Simulation summary

LDA gives trigonal MnSiSb₂ [P3m1] (remark: doubtful: it includes the strain energy of another functional's geometry) an E_form of 0.4 eV/atom. BLYP gives orthorhombic ZrW₂N₃ [Cmc2₁] (remark: doubtful: it includes the strain energy of another functional's geometry) an E_form of -0.7 eV/atom. r2SCAN+rVV10 gives trigonal Al₄Te₂SeS [P3m1] (remark: doubtful: it includes the strain energy of another functional's geometry) an E_form of -0.6 eV/atom. PBEsol predicts that gallium arsenide (remark: doubtful: it includes the strain energy of another functional's geometry) has an E_form of -0.3 eV/atom. Experiment gives it a formation enthalpy of -17 kcal/mol (298 K).